DFT results

- amorphous 1:2:1 indium-gallium-zinc oxide, H atom (neighbours Ga at 1.63 Å (which has 4 O), Ga at 1.77 Å (4 O); nearest O at 2.44 and 2.53 Å) at interstitial H (charge -1; as H on metal; nearest metals Ga at 1.6 Å, Ga at 1.8 Å, Ga at 2.8 Å, In at 3.0 Å and Ga at 3.2 Å): HSE06 on r2SCAN geometries (remark: such values missed their lab check, which had only other elements; a learned potential made the glass; usually not the lowest form at this charge) quadrupole coupling C_Q of ²H 0.105 MHz, field-gradient asymmetry η 0.04
- amorphous Ga-Zn oxide (Ga:Zn = 1:1), H atom (neighbours Zn at 1.63 Å (which has 3 O), Zn at 1.74 Å (3 O); nearest O at 2.55 and 2.71 Å) at an O vacancy holding one H (charge -1; as H on metal; the missing O was bonded to 1 Ga and 3 Zn; nearest metals Zn at 1.7 Å, Zn at 1.9 Å, Ga at 2.2 Å, Zn at 2.6 Å and Ga at 3.2 Å): HSE06 on r2SCAN geometries (remark: such values missed their lab check, which had only other elements; a learned potential made the glass; metals trap two of the electrons) quadrupole coupling C_Q of ²H 0.078 MHz, field-gradient asymmetry η 0.16
- amorphous In-Ga mixed oxide with a molar In-to-Ga ratio of 1:2, H atom (of a hydroxyl; nearest O at 0.976 and 2.05 Å; its O has Ga at 1.92 Å (which has 4 O), In at 2.13 Å (6 O)) at interstitial H (charge +1; as a hydroxyl; nearest metals Ga at 2.5 Å, In at 2.6 Å, Ga at 2.7 Å, Ga at 2.8 Å and In at 3.2 Å): LAK on r2SCAN geometries (remark: such values missed their lab check, which had only other elements; a learned potential made the glass) quadrupole coupling C_Q of ²H 0.260 MHz, field-gradient asymmetry η 0.08
- a-InGaZnO₄ cooled at a rate of 270 × 10¹² K/s, H atom (of a hydroxyl; nearest O at 0.975 and 2.03 Å; its O has In at 2.10 Å (which has 5 O), Zn at 2.14 Å (4 O), Zn at 2.23 Å (4 O)) at interstitial H (charge +1; as a hydroxyl; nearest metals Zn at 2.3 Å, Zn at 2.6 Å, In at 2.7 Å, Ga at 2.7 Å and Zn at 2.7 Å): r²SCAN (remark: such values missed their lab check, which had only other elements; a learned potential made the glass) quadrupole coupling C_Q of ²H 0.266 MHz, field-gradient asymmetry η 0.06
- amorphous In-Ga-Zn oxide (In:Ga:Zn = 1:1:4), H atom (neighbours Zn at 1.60 Å (which has 2 O), Zn at 1.71 Å (4 O); nearest O at 2.57 and 2.73 Å) at an O vacancy with one H 3.0 Å away (charge -1; as H on metal; the missing O was bonded to 1 In and 2 Zn; the metals nearest to the vacant site are In at 1.5 Å, Zn at 1.7 Å, Zn at 2.6 Å, Ga at 3.1 Å and Zn at 3.1 Å): r²SCAN (remark: such values missed their lab check, which had only other elements; a learned potential made the glass; metals trap two of the electrons, and in HSE06 such forms are almost never as stable as charge +1) quadrupole coupling C_Q of ²H 0.075 MHz, field-gradient asymmetry η 0.30